Simulation summary

| formula | symmetry | case | theory | γ_surf [J/m2] |
|---|---|---|---|---|
| V3Mn | Fm-3m | (110) surface, 6.1 Å film | PBEsol | 3.11 |